First-principles data

r²SCAN gives W at the Σ13 (510) symmetric tilt grain boundary about [001] in bcc Mo (site of lowest segregation energy, one solute atom per 0.76 nm²) a nearest Mo neighbour distance from the W solute of 2.64 Å, a W solute charge from Bader analysis of -0.16 e and a tungsten solute atomic volume from Voronoi analysis of 16.0 Å³.